DFT results

the Mo-Mn-Fe-Al compound MoMnFeAl (P4mm) (+1.2% equibiaxial strain in (100)) was studied in hybrid DFT (HSE06), where its theoretical band gap equals 0.0 eV.
SiHF3 (Cmc21) (at a pressure of 4.5 GPa) was studied in r2SCAN+rVV10, where its theoretical band gap equals 9.0 eV.
Within hybrid DFT (HSE06), Cu2InGaSe2Te2 (C2) (-1.5% equibiaxial strain in (001)) is found to have a theoretical band gap of 1.0 eV.
the Ba-Sr-Na compound Ba2SrNa (P4mm) (at the lattice parameters of Ba2SrCa) was studied in hybrid DFT (HSE06), where its theoretical band gap equals 0.0 eV.
Within vdW-DF3-opt1, SrPdSiGe2 (Fmm2) is found to have a theoretical band gap of 0.0 eV.
Within N12-SX, Cs2RbNa3As2 (cesium rubidium sodium arsenide) (R-3m) is found to have a theoretical band gap of 0.5 eV.
B11 TiAg (ε_[110] = +1.6%, uniaxial) was studied in DFT (r2SCAN), where its theoretical band gap equals 0.0 eV.
Within AM05, WNi4 (I4/m) (+2.4% uniaxial strain along [110]) is found to have a theoretical band gap of 0.0 eV.
Within HISS, perovskite KZnF3 (Pm-3m) (at 5 GPa) is found to have a theoretical band gap of 7.6 eV.
Al3BN2P2 (P-4m2) (+1.6% equibiaxial strain in (001)) was studied in HISS, where its theoretical band gap equals 1.7 eV.
HP1-SiS2 (at a pressure of 8 GPa) was studied in HSE06+D3, where its theoretical band gap equals 3.2 eV.
GaGeO3 (P-31m) (ε_[11-20] = -1.2%, uniaxial) was studied in hybrid DFT (HSE06), where its theoretical band gap equals 4.0 eV.